First-principles data

compound & space group & functional & real relative permittivity (n² − k²) at 633 nm & imaginary part of the dielectric constant at a wavelength of 633 nm \\
\hline
Ti3Bi & Pm-3n & DFT (r2SCAN) & -2.8 & 23 \\
tetragonal BaZn$_{12}$ & I4/mmm, tetragonal & DFT (r2SCAN) & -23 & 38 \\